r2SCAN+rVV10 with HSE06 band edges run on hexagonal NbB2(10-11)/hexagonal Al5C3N(0001) interface (remark: this method failed a lab check: a barrier's change between two metals on one substrate) finished: Schottky barrier height for electrons = 0.42 eV, Schottky barrier height for holes = 1.88 eV
r2SCAN with HSE06 band edges run on PtGe2/GaN(10-10) (remark: this method failed its lab check) finished: Schottky barrier height for electrons = 1.00 eV, Schottky barrier height for holes = 2.16 eV
r2SCAN+rVV10 run on P63/mmc Be(0001) on Pnma CaSnO3(001) finished: shortest film–substrate distance = 1.55 Å, interface dipole potential = 1.91 eV
r2SCAN+rVV10 with HSE06 band edges run on I-42d AgAlS2(110) on R-3c InF3(10-14) finished: valence band offset of AgAlS2 with respect to InF3 = 4.18 eV, conduction band offset of AgAlS2 with respect to InF3 = 0.93 eV
r2SCAN+rVV10 with HSE06 band edges run on GaSe/WTe2 heterobilayer (remark: this method failed a lab check: barrier for holes) finished: valence band offset of WTe2 with respect to GaSe = 1.612 eV
r2SCAN+rVV10 run on hexagonal BeO(10-10)/tetragonal Rb2CaH4(001) junction finished: interface separation energy = 0.69 J m⁻², shortest film–substrate distance = 1.75 Å, interface dipole potential = 2.71 eV
r2SCAN with HSE06 band edges run on K/Ga2AsSb(110) (remark: this method failed a lab check: a barrier's change between two contacts on one III–V crystal; this method failed a lab check: a barrier's change between two nitrides or other such compounds on Si or Ge) finished: Schottky barrier height for electrons = 0.03 eV, Schottky barrier height for holes = 0.39 eV
r²SCAN run on a-Hf0.8Ti0.2O2 on a GaN substrate (remark: a learned potential made the glass) finished: insulator density = 7.805 g/cm^3, insulator's high-frequency relative permittivity ε_∞ = 4.188
r2SCAN with HSE06 band edges run on AuCu on AlSb(110) (remark: this method failed its lab check) finished: Schottky barrier height for electrons = 0.96 eV, Schottky barrier height for holes = 0.61 eV
r2SCAN+rVV10 run on tetragonal WSi2(001)/rhombohedral GeTe(11-20) junction finished: shortest film–substrate distance = 2.37 Å, interface dipole potential = 0.05 eV
r²SCAN run on HfPd3/CdSe(0001) finished: interfacial energy γ = 0.85 J m⁻²
r2SCAN+rVV10 run on P6/mmm NdGa2(0001) on P-3m1 HfS2(0001) (remark: this method failed a lab check: work of separation) finished: interface separation energy = 2.06 J m⁻²
r2SCAN+rVV10 run on orthorhombic Co2Si(100)/tetragonal ZrS(001) junction finished: interface separation energy = 3.48 J m⁻², shortest film–substrate distance = 2.25 Å, contact potential across the interface = 1.12 eV
r2SCAN+rVV10 run on Al3Sc(111) on top of orthorhombic perovskite-type LaScO3(100) finished: interlayer distance at the interface = 1.63 Å
r2SCAN+rVV10 with HSE06 band edges run on P21/m TiS3(001) on Fm-3m KH(110) finished: valence band offset of TiS3 with respect to KH = -0.13 eV, conduction band offset of TiS3 with respect to KH = -3.55 eV
r²SCAN run on HfW2/ZnTe(001) finished: interfacial energy γ = 0.93 J m⁻²
r2SCAN+rVV10 with HSE06 band edges run on TaN(10-10) (P-6m2)/cubic CdS(100) interface (remark: this method failed a lab check: a barrier's change between two metals on one substrate) finished: Schottky barrier height for electrons = 1.27 eV, Schottky barrier height for holes = 0.84 eV
r2SCAN+rVV10 run on orthorhombic Sb2S3(100)/orthorhombic BaTiO3(010) junction finished: interface separation energy = 0.61 J m⁻², shortest film–substrate distance = 2.38 Å, interface dipole potential = 0.48 eV
r2SCAN+rVV10 run on In(101) on top of rhombohedral perovskite-type LaAlO3(10−14) finished: interlayer distance at the interface = 2.28 Å
r2SCAN+rVV10 with HSE06 band edges run on hexagonal Ta2AlC(0001)/β-In2S3(001) interface (remark: this method failed a lab check: a barrier's change between two metals on one substrate) finished: Schottky barrier height for electrons = 0.16 eV, Schottky barrier height for holes = 1.77 eV
r2SCAN+rVV10 run on α2-Ti3Al(0001)/hexagonal Pm(0001) junction finished: interface separation energy = 2.94 J m⁻², shortest film–substrate distance = 2.92 Å, contact potential across the interface = 1.05 eV
r2SCAN+rVV10 run on cubic AcH2(111)/orthorhombic K2S3(110) junction (remark: this method failed a lab check: work of separation) finished: interface separation energy = 1.87 J m⁻²
r2SCAN+rVV10 run on cubic VH2(111)/orthorhombic Ag2SeO4(001) junction finished: shortest film–substrate distance = 2.15 Å, interface dipole potential = -0.86 eV
r²SCAN run on CoAl on SiGe(110) finished: interfacial energy γ = 1.24 J m⁻²
r2SCAN with HSE06 band edges run on Ni2Ga3/H-terminated diamond(001) (remark: this method failed its lab check) finished: Schottky barrier height for electrons = 4.89 eV, Schottky barrier height for holes = 0.41 eV
r²SCAN run on Au on InGaAs2(001) finished: interfacial energy γ = 0.35 J m⁻²
r2SCAN+rVV10 with HSE06 band edges run on Pmmn CuTe(001) on P21/c La2SiO5(10-1) (remark: this method failed a lab check: a barrier's change between two metals on one substrate) finished: Schottky barrier height for electrons = 3.84 eV, Schottky barrier height for holes = 2.40 eV
r2SCAN+rVV10 run on cubic BaZrO3(100)/cubic IrP3(100) junction finished: interface separation energy = 1.12 J m⁻², shortest film–substrate distance = 1.60 Å, interface dipole potential = -3.39 eV
r2SCAN+rVV10 run on Pt(111) on top of γ-LiAlO2-type LiAlO2(100) (remark: this method failed a lab check: a work of adhesion's change between two substrates) finished: contact angle = 130 deg
r2SCAN+rVV10 run on body-centered tetragonal In(110)/trigonal SiO2(01-11) junction finished: shortest film–substrate distance = 2.28 Å
r²SCAN run on CoSn2/SiGe(001) finished: interfacial energy γ = 0.76 J m⁻²
a dielectric-dependent hybrid + spin-orbit coupling run on junction between Bi0.5La0.5InO3 and Sr0.5Ba0.5HfO3 grown on Sr0.5Ba0.5HfO3(001) finished: valence band offset of Bi0.5La0.5InO3 with respect to Sr0.5Ba0.5HfO3 = 1.097 eV, computed band gap E_g of Bi0.5La0.5InO3 = 3.975 eV, computed band gap E_g of Sr0.5Ba0.5HfO3 = 6.000 eV